DFT results

additional ruthenium atom in the amorphous La2Si2O7 matrix, +1 charge state, Fermi level at the middle of the gap, averaged over supercells using the most stable site in each by DD-PBE0 on r²SCAN geometries (remark: not checked against measurements; a learned potential made the glass) -> solution energy (against a free Ru atom) -2.75 eV